Simulation summary

Task: estimate the GGA-PBE result for Cl substituting for C in rock-salt HfC (Fm-3m) (1 in 16).
Answer: a-axis length 4.685 Å, average nearest-neighbor distance at the 6-coordinate dopant site 2.512 Å and volumetric strain based on volume per atom 2.476 %

Task: estimate the HSE06 hybrid DFT result for the (100) facet of orthorhombic Mg6SiSnGe (Imm2) (t_film = 4.6 Å).
Answer: calculated band gap 0.94 eV

Q: What does PBEsol+D3(BJ) give for a two-dimensional crystal of rhombohedral ordered InTe0.5Se0.5 (R3m) (number of layers: 1) (remark: doubtful)?
A: The ionization potential is 5.31 eV.

Task: estimate the PBE+D3(BJ) result for Bi2Sb2STe5 (Pm).
Answer: mean interlayer d-spacing 9.978 Å

Q: What does DFT-LDA give for TiZrN2 (P4/mmm)?
A: The DOS within ~0.4 eV of E_F is 0.425 states/eV per atom.

Task: estimate the GGA-PBEsol result for hexagonal Au2InGa2 (P63/mmc).
Answer: ΔH_f -0.26 eV/atom

Q: What does GGA-PBE give for the (001) facet of monoclinic hafnium oxide (P21/c) (t_film = 10.3 Å)?
A: The ionization potential is 7.05 eV.

Q: What does B3LYP give for rhombohedral ScBiAlGaO6 (R3)?
A: The calculated band gap is 4.64 eV.

Task: estimate the WC result for ThCr2Si2-type BaNi2As2.
Answer: DOS within ~0.2 eV of E_F 0.763 states/eV per atom

Q: What does HSE06@PBE give for rhombohedral LuYO2F2 (R3m)?
A: The calculated maximum gap around the Fermi energy is 7.201 eV and the calculated HOMO-LUMO gap is 7.201 eV.

Task: estimate the PBE0@PBE result for GeSi2 (C2/m).
Answer: calculated band gap 1.65 eV

Task: estimate the GGA-PBE result for the (100) surface of SrCu2O3 (Cmmm) (8.0 Å film).
Answer: surface energy γ 0.72 J/m2

Task: estimate the GGA-PBEsol result for the (110) facet of tetragonal CoCu2Ti (P4mm) (t_film = 8.6 Å).
Answer: DOS within ~0.2 eV of E_F 0.512 states/eV per atom

Q: What does MACE-MPA-0 (machine-learned potential) give for cubic Ca3MgO4 (Pm-3m)?
A: The ΔH_f is -2.94 eV/atom.

Q: What does SevenNet-0 (machine-learned potential) give for Cu2SeSO8 (Amm2)?
A: The atomic volume is 12.1 A^3/atom.

Task: estimate the r2SCAN meta-GGA result for the (100) surface of ZrTi2O (Cmmm) (4.7 Å film).
Answer: work function 3.82 eV